formula; case; method; remark; result
In-Ga-Zn oxide (amorphous, 1:3:6 metal atomic ratio); "O atom (bonded to 4 Zn; 3.57 Å from the defect) at an O vacancy (charge 0; the missing O was bonded to 1 Ga and 3 Zn; nearest metals Zn at 1.5 Å, Ga at 1.6 Å, Zn at 2.0 Å, Zn at 2.7 Å and Zn at 3.5 Å)"; HSE06 on r²SCAN geometries; "such values missed their lab check; a learned potential made the glass"; ¹⁷O C_Q -1.97 MHz
amorphous In-Ga-Zn oxide (In:Ga:Zn = 10:1:1); "O atom (bonded to 3 In and 1 Zn; 3.85 Å from the defect) at interstitial H (charge -1; as H on metal; nearest metals In at 1.7 Å, In at 2.0 Å, In at 3.1 Å, In at 3.5 Å and Ga at 3.7 Å)"; r2SCAN; "such values missed their lab check; a learned potential made the glass; usually not the lowest form at this charge"; "¹⁷O C_Q 1.88 MHz; electric field gradient asymmetry parameter 0.67"
In-Ga-Zn oxide (amorphous, 2:3:1 metal atomic ratio); "O atom (bonded to 2 In, 1 Ga and 1 Zn; 2.83 Å from the defect) at interstitial H (charge -1; as H on metal; nearest metals Zn at 1.6 Å, Zn at 1.8 Å, In at 2.6 Å, Ga at 3.1 Å and Ga at 3.4 Å)"; LAK on r²SCAN geometries; "such values missed their lab check; a learned potential made the glass; usually not the lowest form at this charge; includes a lasting rearrangement of the glass"; ¹⁷O C_Q -1.74 MHz
amorphous ternary oxide containing indium and zinc in a mole ratio of 2 to 1; "O atom (bonded to 3 In and 1 Zn; 2.26 Å from the defect) at interstitial H (charge -1; as a hydroxyl; nearest metals Zn at 2.4 Å, Zn at 2.5 Å, Zn at 2.5 Å, Zn at 2.6 Å and In at 3.0 Å)"; r2SCAN; "such values missed their lab check; a learned potential made the glass; it may ionize in a larger cell; metals trap two of the electrons, and in HSE06 such forms are almost never as stable as charge +1"; "¹⁷O C_Q 4.69 MHz; electric field gradient asymmetry parameter 0.67"
In-Ga-Zn oxide (amorphous, 4:1:1 metal atomic ratio); "O atom (bonded to 4 In; 2.88 Å from the defect) at an O vacancy holding one H (charge +1; as H on metal; the missing O was bonded to 3 In; nearest metals In at 2.1 Å, In at 2.2 Å, In at 2.2 Å, In at 3.0 Å and In at 3.5 Å)"; LAK on r²SCAN geometries; "such values missed their lab check; a learned potential made the glass"; ¹⁷O C_Q 1.86 MHz
amorphous ternary oxide containing gallium and zinc in a mole ratio of 1 to 5; "O atom (bonded to 4 Zn; 3.16 Å from the defect) at an O vacancy (charge 0; the missing O was bonded to 5 Zn; nearest metals Zn at 1.9 Å, Zn at 2.0 Å, Zn at 2.1 Å, Zn at 2.4 Å and Zn at 2.6 Å)"; r2SCAN; "such values missed their lab check; a learned potential made the glass"; "¹⁷O C_Q -2.92 MHz; electric field gradient asymmetry parameter 0.81"
amorphous ternary oxide containing indium and gallium in a mole ratio of 2 to 1; "O atom (bonded to 3 In; 2.97 Å from the defect) at an O vacancy (charge 0; the missing O was bonded to 2 In and 1 Ga; nearest metals Ga at 1.7 Å, In at 1.9 Å, In at 2.4 Å, In at 3.0 Å and Ga at 3.1 Å)"; HSE06 on r²SCAN geometries; "such values missed their lab check; a learned potential made the glass"; ¹⁷O C_Q 6.44 MHz
amorphous ternary oxide containing gallium and zinc in a mole ratio of 1 to 1; "O atom (bonded to 1 Ga and 2 Zn; 3.14 Å from the defect) at interstitial H (charge +1; as a hydroxyl; nearest metals Zn at 2.4 Å, Zn at 2.4 Å, Zn at 2.6 Å, Ga at 2.7 Å and Zn at 2.7 Å)"; LAK on r²SCAN geometries; "such values missed their lab check; a learned potential made the glass; includes a lasting rearrangement of the glass"; ¹⁷O C_Q 3.79 MHz
amorphous ternary oxide containing indium and gallium in a mole ratio of 1 to 1; "O atom (bonded to 2 In and 2 Ga; 3.00 Å from the defect) at interstitial H (charge -1; as a hydroxyl; nearest metals In at 2.4 Å, Ga at 2.6 Å, In at 2.8 Å, Ga at 3.1 Å and Ga at 3.3 Å)"; r2SCAN; "such values missed their lab check; a learned potential made the glass; metals trap two of the electrons, and in HSE06 such forms are almost never as stable as charge +1"; "¹⁷O C_Q -2.59 MHz; electric field gradient asymmetry parameter 0.75"
amorphous In-Ga oxide (In:Ga = 1:5); "O atom (bonded to 3 Ga; 3.56 Å from the defect) at interstitial H (charge -1; as H on metal; nearest metals Ga at 1.7 Å, Ga at 1.8 Å, Ga at 2.7 Å, Ga at 3.2 Å and Ga at 3.2 Å)"; HSE06 on r²SCAN geometries; "such values missed their lab check; a learned potential made the glass; usually not the lowest form at this charge"; ¹⁷O C_Q 5.91 MHz
In-Ga-Zn oxide (amorphous, 5:1:6 metal atomic ratio); O atom (bonded to 1 In, 1 Ga and 2 Zn at 1.87 to 2.15 Å), pristine, quenched model 5; HSE06 on r²SCAN geometries; "such values missed their lab check; a learned potential made the glass"; ¹⁷O C_Q 1.79 MHz
amorphous ternary oxide containing indium and zinc in a mole ratio of 1 to 5; O atom (bonded to 2 In and 2 Zn at 1.97 to 2.31 Å), pristine, quenched model 3; HSE06 on r²SCAN geometries; "such values missed their lab check; a learned potential made the glass"; ¹⁷O C_Q 3.16 MHz